Formula; Symmetry; System; Theory; Remark; Result
AgTiO2F; I4/mcm; (101) surface, another cut; DFT-r2SCAN; perhaps lowered by a distortion; surface energy σ 0.77 J m⁻²
Sn2Nb5O12; P-1; -; DFT-r2SCAN; -; net spin moment 0.00 μB/atom